TaVIr2O8 [Immm]
functional: GGA-PBEsol
net spin moment: 0.07 Bohr magnetons per atom